Computed values

PBEsol+DMFT run on triclinic CuZn2P2O8 [P-1], Mg atom occupying a Zn lattice site (MgZn), on 1 of 4 sublattice sites finished: maximum PM-phase persistent d-shell moment = 0.866 Bohr magnetons, maximum short-time (τ = 0) d-shell moment = 0.940 Bohr magnetons
BLYP run on tetragonal TaAu4 [I4/m] finished: density of electronic states g(E) within roughly 0.4 eV on either side of the Fermi level = 0.738 states/eV per atom